We ran HISS on monoclinic Cd2ZnPbSe2Te2 (space group #8) and found that its calculated band gap is 1.90 eV.
We ran r2SCAN on hexagonal Pd5Ni (space group #189) (remark: doubtful: two programs disagree under PBEsol) and found that its formation energy is 0.04 eV per atom.
We ran HSE06 on orthorhombic Ru3V (space group #25) and found that its calculated band gap is 0.00 eV.
When orthorhombic WV2Ta3 (space group #65) (with the lattice vectors of Ta3Nb2W) is calculated with HSE06 (remark: without LO-TO splitting), the highest zone-center phonon is 230 cm⁻¹.
When monoclinic Zr2HfS2Se2Te2 (space group #8) is calculated with SCAN+rVV10, the volume is 26.9 Å³ per atom.
We ran PBEsol on monoclinic ordered Ga0.5In0.5P (space group #12) and found that its highest zone-centre vibration of the computed cell is 456.4 cm⁻¹.
When tetragonal CuAg3 (space group #123) is calculated with HSE03 (remark: doubtful), the mean Fermi velocity is 13.66 10⁵ m/s.
We ran r2SCAN on In4SbP3 (space group Pm-3m) and found that its formation energy is 0.00 eV per atom.
When rhombohedral AuPtLaAl (space group #160) is calculated with vdW-DF-C09 (remark: doubtful: it includes the strain energy of another functional's geometry), the formation energy is -0.87 eV per atom.
When orthorhombic ordered Ga0.5Al0.5As0.75Sb0.25 (space group #35) is calculated with PET-OMAD-S (machine-learned potential), the volume is 24.3 Å³ per atom.
When Ba2BiNbO6 (space group C2/m) is calculated with PBEsol, the formation energy is -2.60 eV per atom.
We ran PET-OMat-S (machine-learned potential) on Cu2NiSiSe2Te2 (space group C2) and found that its bulk modulus is 62 GPa.